DFT results

With r²SCAN+rVV10, we obtain for the (11-28) face of Mg2TeSe in P63/mmc a surface energy of 0.58 J/m².

Calculations on zircon-type LuPO4 in I41/amd with HSE yield a calculated energy band gap of 8.00 eV. In experiments on LuPO4 (I41/amd), the band gap is 8.27 eV (approximate).

With r²SCAN, we obtain for Lu2HfS5 in Cmcm a calculated energy band gap of 2.16 eV.

Calculations on Ta2NiRuB4 in Cm with r²SCAN yield a mass per unit volume of 11.50 g cm⁻³, a cohesive energy per atom of 6.98 eV per atom and a D(EF) of 0.428 per eV per atom.

Calculations on the (100) surface of Li3CaHf12N16 in Im-3m with r²SCAN yield a surface energy of 1.48 J/m².

With r²SCAN, we obtain for Zn2TiGeN4 in Pc (gap: HSE06, wavelength: 589, thickness: 500) a calculated Kane energy at the minimum direct band gap of 0.03 eV.

With r²SCAN, we obtain for Sn2GeSi in I-42d a B0 of 59 GPa.

Calculations on ZrSnO4 in Cmmm (temperature: 300) with r²SCAN yield a c-axis κ_lat at 300 K from first-principles Boltzmann transport (r²SCAN) of 39.45 W/m·K.

Calculations on ScGeTaN4 in P41 with r²SCAN yield a ΔHf of -1.05 eV per atom.

With r²SCAN, we obtain for Zn2PtO4 in Imma a net magnetization of 0.00 Bohr magnetons per atom.

With HSE, we obtain for 2H-LiTaSe2 in P63/mmc a calculated energy band gap of 1.03 eV.

With r²SCAN, we obtain for HoNiP in P63/mmc a mass per unit volume of 8.52 g cm⁻³, a formation energy with respect to competing phases of -52 meV per atom and a D(EF) of 0.45 per eV per atom.

Calculations on Ca2PbZr3O9 in Pnma with r²SCAN yield an atomic volume of 13.3 Å³/atom.

Calculations on ZnS2 in Pa-3 (wavelength: 193) with HSE06 with independent particles, at long wavelengths yield a static refractive index (HSE06, independent-particle approximation) of 2.57 and a static birefringence Δn (HSE06, IPA) of 0.000.

Calculations on RbB2AsO6 in I-42d with r²SCAN yield an aa component of the lattice thermal conductivity tensor at 300 K (BTE with r2SCAN force constants) of 1.91 W/m·K, a b-axis κl at T = 300 K obtained by solving the BTE with the r²SCAN functional of 1.91 W/m·K, a c-axis κ_lat at 300 K from first-principles Boltzmann transport (r²SCAN) of 1.63 W/m·K, a phonon mean free path at which the normalized cumulative κL reaches 0.5 (BTE with r2SCAN, T = 300 K) of 47.1 nm, a lattice contribution to the thermal conductivity at 300 K (directional average, single isotope per element, r2SCAN + BTE) of 1.82 W/m·K and a 4ph scattering rate Γ_4ph normalised by the total rate for heat-carrying modes at 300 K (BTE with r2SCAN force constants) of 17.8 %.

With r²SCAN+U, we obtain for FeTeO3 in Pnma a calculated energy band gap of 2.89 eV.